DFT results

* niobium-doped P6₃mc ZnO with 1.39% substitution on the zinc sublattice (5.9×10²⁰ dopant atoms/cm³), q = 0 dopants in a periodic supercell, undoped-host r2SCAN lattice parameters, site symmetry Cs, scalar-relativistic: r2SCAN (remark: not checked against measurements; another form is close in energy, and other methods may prefer it) mean energy of the lowest Nb d minority-channel level in the conduction band above the VB edge 3.23 eV, lowest minority-spin conduction-band Nb d level, bottom relative to E_VBM 3.11 eV, E_top − E_VBM of the lowest minority-spin Nb d resonance in the conduction band 3.32 eV, percent occupancy of the lowest minority-spin Nb d resonant level in the conduction band 0.0 %, percentage of the lowest minority-spin Nb d level in the conduction band residing on Nb 68 %